{"formula": "orthorhombic AgTaO3", "sg": "Cmcm", "xc": "r2SCAN+rVV10", "density [g/cm³]": 9.09, "energy above competing phases [meV/atom]": 87, "cohesive energy [eV/atom]": 6.20, "experimental value": "AgTaO3 (perovskite type): density = 9.244 g/cm³ (X-ray cell volume)"}